Calculated properties

| compound | space group | method | remark | net magnetization [Bohr magnetons per atom] |
|---|---|---|---|---|
| Ag6CdZn | Fm-3m | GGA-PBEsol | - | 0.00 |
| SrPtZn | Pnma | r²SCAN+rVV10 | - | 0.00 |
| tetragonal DyThSbO2 | P4/nmm | r²SCAN | 4f moments left out | 0.00 |
| orthorhombic PrTiN2 | Pmmn | r²SCAN | 4f moments left out | 0.00 |